Computed values

Task: estimate the PBEsol result for hexagonal Y2CuAs2 (11-20) (P6_3/mmc) (film thickness 4.1 Å).
Answer: DOS within ~0.2 eV of E_F 0.640 states/eV per atom

Q: What does PBEsol give for a neutral N-on-C antisite (N_C) in tetragonal Ti2Nb2CN3 (P4/mmm) (periodic cell with 32 atoms)?
A: The DOS within ~0.4 eV of E_F is 0.436 states/eV per atom.

Q: What does PBEsol give for a neutral Ni-on-Co antisite (Ni_Co) (next to 4 B, 3 Co, 5 Fe and 3 Ni) in orthorhombic Fe3Co4NiB4 (Cmm2) (periodic cell with 36 atoms)?
A: The DOS within ~0.4 eV of E_F is 0.896 states/eV per atom, the spin polarization near the Fermi level is -34.06 %, the total magnetic moment per cell is 26.57 Bohr magnetons and the largest on-site spin moment is 1.854 Bohr magnetons.

Task: estimate the SevenNet-0 (machine-learned potential) result for a neutral F interstitial in ScSi2NbO8 (I-4) (48-atom cell, from the pure elements).
Answer: formation energy 0.82 eV

Q: What does PBEsol give for orthorhombic Ni5SnAs2 (Immm)?
A: The mean atomic volume is 13.2 Å³/atom.

Task: estimate the PBEsol result for a neutral Ti vacancy (V_Ti) (site 1 of 3) in trigonal Ti2Se3 (P-31c) (Ti-rich limit, 40-atom supercell).
Answer: formation energy 2.79 eV

Task: estimate the r2SCAN result for a Ga-for-Ge substitution (Ga_Ge) (4-fold site) in orthorhombic Sr2MgAu4Ge3 (C222) (sublattice concentration 1/9).
Answer: DOS within ~0.4 eV of E_F 0.409 states/eV per atom

Q: What does HSEsol give for hexagonal Mn6Ge2P (10-10) (P-62m) (film thickness 5.5 Å) (remark: doubtful: it includes the strain energy of another functional's geometry)?
A: The surface formation energy is 1.46 J/m².

Q: What does vdW-DF3-opt2 give for the (110) surface of BaSr4Ca (P4/mmm) (13.3 Å film) (remark: doubtful: the cells may differ in a second way, such as a distortion that only some of them made, so their differences needn't come from the stated change)?
A: The DOS within ~0.2 eV of E_F is 1.374 states/eV per atom.

Q: What does TM give for As substituting for Te (site 2 of 2) in WMo2Se2Te4 (P-6m2) (1 in 16) (remark: doubtful: the moment doesn't fit the electron count, so bands are partly filled on this k-mesh)?
A: The total magnetic moment per cell is 0.792 Bohr magnetons and the largest on-site spin moment is 0.124 Bohr magnetons.

Task: estimate the WC result for Cs4Te3Se3 (P1) (remark: doubtful: it includes the strain energy of another functional's geometry).
Answer: enthalpy of mixing ΔH_mix from the Cmc21 end members Cs2Te3 and Cs2Se3 -35.12 meV atom⁻¹

Task: estimate the r2SCAN+D3(BJ) result for a C-for-N substitution (C_N) (site 1 of 8) in trigonal ScInAl2N4 (P3m1) (sublattice concentration 1/32).
Answer: calculated largest energy gap near the Fermi level 0.911 eV and calculated ε(lowest unoccupied) − ε(highest occupied) 0.000 eV

Task: estimate the r2SCAN+SOC result for a Sb-for-S substitution (Sb_S) (site 1 of 3) in monoclinic Ta4MoS3Se7 (Cm) (sublattice concentration 1/9) (remark: doubtful: it includes the strain energy of another functional's geometry).
Answer: ΔE_sub 2.64 eV

Q: What does PET-OMAD-S+D3(BJ) (machine-learned potential) give for MgZn3Ga2P2N8 (P1)?
A: The formation energy per atom is -0.71 eV atom⁻¹.

Task: estimate the optPBE-vdW result for triclinic Pd2Cd (P-1).
Answer: DOS within ~0.4 eV of E_F 0.505 states/eV per atom

Task: estimate the r2SCAN result for hexagonal ZrAgAl (11-20) (P-6m2) (film thickness 9.0 Å).
Answer: surface formation energy 1.70 J/m²